Calculated properties

| Crystal | Symmetry | Case | Functional | me* [mₑ] |
|---|---|---|---|---|
| ScInGaAlAs4 | Pm | at a pressure of 0.5 GPa | r2SCAN | 0.13 |
| C6H6S6 | P2_1/c | under uniaxial strain of +2.4% in the [010] direction | r²SCAN+D4 | 1.65 |
| LaAlSiO | P63mc | at 5 GPa | PBEsol | 0.28 |
| Li2InGaSe2Te2 | C2 | - | PBEsol | 0.21 |
| MgScNO | Pbcm | at a pressure of 1.5 GPa | LAK | 0.70 |
| PbCdSe2 | P63mc | -4.5% uniaxial strain along [11-20] | PBEsol | 0.25 |
| mercury lead sulfide HgPbS2 | P-4m2 | - | r2SCAN | 0.28 |
| rubidium zinc phosphide RbZnP | P-6m2 | - | PBEsol | 0.14 |